{"compound": "orthorhombic Ir₃RuO₈", "space_group": "Immm", "method": "r2SCAN, from the optical spectrum", "intraband plasma frequency [eV]": 3.04}
{"compound": "tetragonal GeSi₁₅C₁₆", "space_group": "P4̄2m", "system": "temperature: 300, carriers: electrons, doping: 19", "method": "r2SCAN", "Fröhlich scattering fraction for electrons in the impurity-free crystal at 300 K [%]": 84, "electron POP scattering rate at 300 K (undoped crystal) [per ps]": 1.2, "ε_inf specified in the AMSET settings": 6.6, "AMSET input static dielectric constant ε0": 9.9, "effective polar optical phonon energy [meV]": 119, "longitudinal elastic constant supplied to AMSET [GPa]": 492}
{"compound": "GdMnNi2Cu2", "space_group": "Imm2", "method": "r2SCAN", "D_calc [g/cm³]": 8.84, "signed distance to the hull of all other phases (positive above) [meV per atom]": 45, "cohesive energy (E_coh) [eV/atom]": 4.27, "total density of states (TDOS) at EF [per eV per atom]": 0.51}
{"compound": "Ca2PtO4", "space_group": "Pbam", "method": "r2SCAN", "magnetic moment [μB per atom]": 0.00}
{"compound": "tetragonal Sc₂AsSe", "space_group": "P4/mmm", "method": "r2SCAN", "D_calc [g/cm³]": 4.96, "signed distance to the hull of all other phases (positive above) [meV per atom]": 17, "total density of states (TDOS) at EF [per eV per atom]": 0.38}
{"compound": "cubic Pb₃TlSr₄", "space_group": "Im3̄m", "method": "r2SCAN, for the best-conducting or the mean polarisation", "lowest plasmon energy for the most conductive or the average polarisation [eV]": 11.11}
{"compound": "HgMoAsPSe2", "space_group": "P3m1", "system": "gap: HSE06, wavelength: 954, thickness: 500", "method": "r2SCAN+rVV10", "calculated EP at the smallest direct gap [eV]": 0.42}
{"compound": "trirutile VTa₂O₆", "system": "temperature: 300", "method": "r2SCAN+U", "4-phonon to total scattering rate ratio τ_4ph⁻¹/τ_tot⁻¹ for heat-carrying modes (phonon BTE, r2SCAN+U, 300 K) [%]": 11.1, "MFP above which phonons contribute half of κL at 300 K from the Boltzmann transport equation with r²SCAN+U [nm]": 42.7}